First-principles data

Q: What does HSE06 on r2SCAN geometries give for an In atom (bonded to 5 O; 2.62 Å from the defect) at interstitial H (charge -1; as a hydroxyl; nearest metals Zn at 2.5 Å, In at 2.6 Å, In at 2.6 Å, Ga at 2.6 Å and In at 2.9 Å) in amorphous In-Ga-Zn oxide (In:Ga:Zn = 3:1:1) (remark: such values missed their lab check, which had only other elements; a learned potential made the glass; metals trap two of the electrons, and in HSE06 such forms are almost never as stable as charge +1; includes a lasting rearrangement of the glass)?
A: The ¹¹⁵In nuclear quadrupole coupling constant (C_Q) is -368 MHz.

Task: estimate the HSE06 on r2SCAN geometries result for an In atom (neighbours O at 2.08, 2.17, 2.18, 2.24 and 2.26 Å; H at 1.96 Å; nearest metal In at 3.16 Å; 1.96 Å from the defect) at an O vacancy holding two H (charge +2; as one H on metal and a hydroxyl; the missing O was bonded to 4 In; nearest metals In at 2.1 Å, In at 2.3 Å, In at 2.3 Å, In at 2.6 Å and Ga at 3.5 Å) in amorphous multicomponent oxide with In, Ga and Zn cations in a mole ratio of 3:1:2 (remark: such values missed their lab check, which had only other elements; a learned potential made the glass).
Answer: ¹¹⁵In nuclear quadrupole coupling constant (C_Q) 222 MHz and ηQ 0.39

Q: What does HSE06 on r2SCAN geometries give for an In atom (bonded to 6 O; 2.87 Å from the defect) at an O vacancy holding two H (charge +2; as one H on metal and a hydroxyl; the missing O was bonded to 4 In; nearest metals In at 2.2 Å, In at 2.2 Å, In at 2.5 Å, Zn at 3.0 Å and In at 3.1 Å) in amorphous multicomponent oxide with In, Ga and Zn cations in a mole ratio of 2:1:3 (remark: such values missed their lab check, which had only other elements; a learned potential made the glass; includes a lasting rearrangement of the glass)?
A: The ¹¹⁵In nuclear quadrupole coupling constant (C_Q) is 237 MHz.

Q: What does HSE06 on r2SCAN geometries give for an In atom (bonded to 6 O; 3.93 Å from the defect) at an O vacancy holding one H (charge -1; as H on metal; the missing O was bonded to 2 In and 2 Zn; nearest metals Zn at 2.0 Å, In at 2.0 Å, Zn at 2.2 Å, In at 2.4 Å and Zn at 3.1 Å) in amorphous In-Ga-Zn oxide (In:Ga:Zn = 5:1:6) (remark: such values missed their lab check, which had only other elements; a learned potential made the glass; it may ionize in a larger cell; metals trap two of the electrons, and in HSE06 such forms are almost never as stable as charge +1)?
A: The ¹¹⁵In nuclear quadrupole coupling constant (C_Q) is 261 MHz.

Task: estimate the LAK on r2SCAN geometries result for an In atom (bonded to 5 O; to 6 O without the defect; 2.35 Å from the defect) at an O vacancy holding one H (charge +1; as H on metal; the missing O was bonded to 3 In; nearest metals In at 2.0 Å, In at 2.3 Å, In at 2.3 Å, Zn at 3.0 Å and In at 3.4 Å) in amorphous ternary oxide containing indium and zinc in a mole ratio of 5 to 1 (remark: such values missed their lab check, which had only other elements; a learned potential made the glass).
Answer: ¹¹⁵In nuclear quadrupole coupling constant (C_Q) -301 MHz

Task: estimate the r²SCAN result for an In atom (bonded to 5 O; 3.68 Å from the defect) at an O vacancy holding one H (charge +1; as H on metal; the missing O was bonded to 4 Zn; nearest metals Zn at 1.9 Å, Zn at 2.0 Å, Zn at 2.1 Å, Zn at 3.1 Å and Zn at 3.1 Å) in amorphous ternary oxide containing indium and zinc in a mole ratio of 1 to 5 (remark: such values missed their lab check, which had only other elements; a learned potential made the glass).
Answer: ¹¹⁵In nuclear quadrupole coupling constant (C_Q) -189 MHz and ηQ 0.82

Task: estimate the HSE06 on r2SCAN geometries result for an In atom (bonded to 6 O; 3.16 Å from the defect) at interstitial H (charge -1; as H on metal; nearest metals In at 1.8 Å, In at 2.2 Å, Zn at 2.8 Å, In at 3.2 Å and Ga at 3.4 Å) in amorphous multicomponent oxide with In, Ga and Zn cations in a mole ratio of 3:2:1 (remark: such values missed their lab check, which had only other elements; a learned potential made the glass; usually not the lowest form at this charge).
Answer: ¹¹⁵In nuclear quadrupole coupling constant (C_Q) 164 MHz

Q: What does HSE06 on r2SCAN geometries give for an In atom (bonded to 5 O at 2.09 to 2.23 Å) in amorphous ternary oxide containing indium and gallium in a mole ratio of 3 to 1 (defect-free, quenched sample 6) (remark: such values missed their lab check, which had only other elements; a learned potential made the glass)?
A: The ¹¹⁵In nuclear quadrupole coupling constant (C_Q) is 182 MHz.

Q: What does LAK on r2SCAN geometries give for an In atom (bonded to 5 O; 3.31 Å from the defect) at an O vacancy with one H 3.7 Å away (charge -1; as H on metal; the missing O was bonded to 1 In and 2 Ga; the metals nearest to the vacant site are In at 1.5 Å, In at 2.0 Å, In at 2.4 Å, In at 3.3 Å and Ga at 3.3 Å) in amorphous ternary oxide containing indium and gallium in a mole ratio of 1 to 1 (remark: such values missed their lab check, which had only other elements; a learned potential made the glass; it may ionize in a larger cell; metals trap two of the electrons, and in HSE06 such forms are almost never as stable as charge +1; the sign means little, as η is near 1)?
A: The ¹¹⁵In nuclear quadrupole coupling constant (C_Q) is 91 MHz.

Q: What does r²SCAN give for an In atom (bonded to 6 O; 3.42 Å from the defect) (the lower in coupling of 2 such) at interstitial H (charge -1; as H on metal; nearest metals Ga at 1.6 Å, Ga at 2.9 Å, In at 3.4 Å, In at 3.4 Å and Ga at 3.5 Å) in amorphous ternary oxide containing indium and gallium in a mole ratio of 1 to 5 (remark: such values missed their lab check, which had only other elements; a learned potential made the glass; usually not the lowest form at this charge)?
A: The ¹¹⁵In nuclear quadrupole coupling constant (C_Q) is -226 MHz and the ηQ is 0.55.

Q: What does r²SCAN give for an In atom (bonded to 7 O; 3.75 Å from the defect) at interstitial H (charge -1; as a hydroxyl; nearest metals Ga at 2.3 Å, In at 2.4 Å, In at 2.5 Å, In at 2.7 Å and In at 2.8 Å) in amorphous ternary oxide containing indium and gallium in a mole ratio of 2 to 1 (remark: such values missed their lab check, which had only other elements; a learned potential made the glass; it may ionize in a larger cell; metals trap two of the electrons, and in HSE06 such forms are almost never as stable as charge +1)?
A: The ¹¹⁵In nuclear quadrupole coupling constant (C_Q) is -186 MHz and the ηQ is 0.45.

Task: estimate the LAK on r2SCAN geometries result for an In atom (bonded to 5 O and 1 H; to 5 O without the defect; 2.04 Å from the defect) at interstitial H (charge -1; as H on metal; nearest metals Zn at 1.7 Å, In at 2.0 Å, Zn at 2.5 Å, In at 3.1 Å and In at 3.3 Å) in amorphous ternary oxide containing indium and zinc in a mole ratio of 2 to 1 (remark: such values missed their lab check, which had only other elements; a learned potential made the glass; usually not the lowest form at this charge; includes a lasting rearrangement of the glass).
Answer: ¹¹⁵In nuclear quadrupole coupling constant (C_Q) 145 MHz

Q: What does HSE06 on r2SCAN geometries give for an In atom (bonded to 6 O; 3.86 Å from the defect) at an O vacancy (charge 0; the missing O was bonded to 1 In, 1 Ga and 1 Zn; nearest metals Zn at 1.5 Å, In at 1.6 Å, Ga at 2.6 Å, Ga at 3.3 Å and In at 3.7 Å) in amorphous InGaZnO4 cooled from the melt at 3 K/ps (remark: such values missed their lab check, which had only other elements; a learned potential made the glass)?
A: The ¹¹⁵In nuclear quadrupole coupling constant (C_Q) is 108 MHz.

Q: What does HSE06 on r2SCAN geometries give for an In atom (bonded to 6 O; 2.89 Å from the defect) at interstitial H (charge -1; as a hydroxyl; nearest metals In at 2.6 Å, In at 2.6 Å, In at 2.8 Å, In at 2.9 Å and Zn at 2.9 Å) in amorphous multicomponent oxide with In, Ga and Zn cations in a mole ratio of 10:1:1 (remark: such values missed their lab check, which had only other elements; a learned potential made the glass; metals trap two of the electrons, and in HSE06 such forms are almost never as stable as charge +1; includes a lasting rearrangement of the glass)?
A: The ¹¹⁵In nuclear quadrupole coupling constant (C_Q) is 323 MHz.

Task: estimate the r²SCAN result for an In atom (bonded to 6 O; 3.49 Å from the defect) at interstitial H (charge -1; as H on metal; nearest metals In at 1.8 Å, In at 3.1 Å, In at 3.4 Å, In at 3.5 Å and In at 3.5 Å) in amorphous multicomponent oxide with In, Ga and Zn cations in a mole ratio of 4:1:1 (remark: such values missed their lab check, which had only other elements; a learned potential made the glass; usually not the lowest form at this charge).
Answer: ¹¹⁵In nuclear quadrupole coupling constant (C_Q) -198 MHz and ηQ 0.76

Q: What does LAK on r2SCAN geometries give for an In atom (neighbours O at 2.10, 2.11, 2.14, 2.16 and 2.25 Å; nearest metal In at 3.23 Å; 2.61 Å from the defect) at interstitial H (charge +1; as a hydroxyl; nearest metals In at 2.6 Å, In at 2.7 Å, In at 2.7 Å, In at 2.9 Å and In at 2.9 Å) in amorphous In2O3 (remark: such values missed their lab check, which had only other elements; a learned potential made the glass)?
A: The ¹¹⁵In nuclear quadrupole coupling constant (C_Q) is -200 MHz and the ηQ is 0.82.

Task: estimate the r²SCAN result for an In atom (bonded to 6 O and 1 H; to 6 O without the defect; 2.06 Å from the defect) at an O vacancy holding one H (charge +1; as H on metal; the missing O was bonded to 3 In and 1 Ga; nearest metals In at 2.3 Å, In at 2.4 Å, Ga at 2.4 Å, In at 2.5 Å and Ga at 2.8 Å) in amorphous multicomponent oxide with In, Ga and Zn cations in a mole ratio of 2:3:1 (remark: such values missed their lab check, which had only other elements; a learned potential made the glass).
Answer: ¹¹⁵In nuclear quadrupole coupling constant (C_Q) -180 MHz and ηQ 0.77

Task: estimate the LAK on r2SCAN geometries result for an In atom (bonded to 5 O and 1 H; to 6 O without the defect; 2.28 Å from the defect) at interstitial H (charge -1; as H on metal; nearest metals Zn at 1.8 Å, In at 1.9 Å, In at 2.3 Å, Zn at 2.8 Å and Zn at 3.2 Å) in amorphous ternary oxide containing indium and zinc in a mole ratio of 1 to 2 (remark: such values missed their lab check, which had only other elements; a learned potential made the glass; usually not the lowest form at this charge; includes a lasting rearrangement of the glass).
Answer: ¹¹⁵In nuclear quadrupole coupling constant (C_Q) 309 MHz

Task: estimate the HSE06 on r2SCAN geometries result for an In atom (bonded to 6 O; to 5 O without the defect; 3.91 Å from the defect) at an O vacancy (charge +2; the missing O was bonded to 2 In and 1 Ga; nearest metals Ga at 2.2 Å, In at 2.5 Å, Ga at 2.5 Å, In at 2.9 Å and In at 3.5 Å) in amorphous ternary oxide containing indium and gallium in a mole ratio of 1 to 2 (remark: such values missed their lab check, which had only other elements; a learned potential made the glass).
Answer: ¹¹⁵In nuclear quadrupole coupling constant (C_Q) -114 MHz

Q: What does HSE06 on r2SCAN geometries give for an In atom (bonded to 6 O at 2.07 to 2.33 Å) in amorphous ternary oxide containing indium and zinc in a mole ratio of 1 to 3 (defect-free, quenched sample 5) (remark: such values missed their lab check, which had only other elements; a learned potential made the glass)?
A: The ¹¹⁵In nuclear quadrupole coupling constant (C_Q) is -171 MHz.

Q: What does r²SCAN give for an In atom (bonded to 4 O and 1 H; to 6 O without the defect; 1.85 Å from the defect) at an O vacancy holding one H (charge -1; as H on metal; the missing O was bonded to 3 In and 1 Zn; nearest metals Zn at 1.7 Å, In at 1.9 Å, In at 2.0 Å, In at 2.4 Å and Ga at 3.7 Å) in amorphous In-Ga-Zn oxide (In:Ga:Zn = 2:1:1) (remark: such values missed their lab check, which had only other elements; a learned potential made the glass; it may ionize in a larger cell; metals trap two of the electrons, and in HSE06 such forms are almost never as stable as charge +1)?
A: The ¹¹⁵In nuclear quadrupole coupling constant (C_Q) is -103 MHz and the ηQ is 0.43.

Task: estimate the r²SCAN result for an In atom (neighbours O at 2.04, 2.15, 2.18 and 2.18 Å; H at 1.80 Å; nearest metal Zn at 2.85 Å; 1.8 Å from the defect) at interstitial H (charge -1; as H on metal; nearest metals In at 1.8 Å, Ga at 2.2 Å, Ga at 2.5 Å, Ga at 2.7 Å and In at 2.8 Å) in amorphous multicomponent oxide with In, Ga and Zn cations in a mole ratio of 1:4:1 (remark: such values missed their lab check, which had only other elements; a learned potential made the glass; usually not the lowest form at this charge; includes a lasting rearrangement of the glass).
Answer: ¹¹⁵In nuclear quadrupole coupling constant (C_Q) -95 MHz and ηQ 0.35

Task: estimate the r²SCAN result for an In atom (with a share of the trapped electrons; neighbours O at 2.14, 2.16 and 2.26 Å; nearest metal Zn at 2.56 Å; 3.63 Å from the defect) at interstitial H (charge -1; as a hydroxyl; nearest metals Zn at 2.3 Å, Zn at 2.4 Å, Ga at 2.6 Å, Zn at 2.6 Å and In at 3.0 Å) in amorphous multicomponent oxide with In, Ga and Zn cations in a mole ratio of 1:3:6 (remark: such values missed their lab check, which had only other elements; a learned potential made the glass; metals trap two of the electrons, and in HSE06 such forms are almost never as stable as charge +1; includes a lasting rearrangement of the glass).
Answer: ¹¹⁵In nuclear quadrupole coupling constant (C_Q) 386 MHz and ηQ 0.81